Ga dangling bond with two As and one O back-bond near the Al2O3/Ga-terminated GaAs(001) interface, 0.5 Å into the GaAs from interface 2, the lower cation-terminated (001) face of GaAs against Al2O3, total charge +1, reaction: Ga-H + H in a bond of the channel → bare Ga + H2
functional: HISS
remark: one path at one site in one model; the bonds that change differ from those named; the reactants have a lower arrangement; not checked against measurements
energy of the reaction's starting state measured from an isolated uncharged dangling bond, H2 in vacuum and a hole at the GaAs valence-band top: -0.56 eV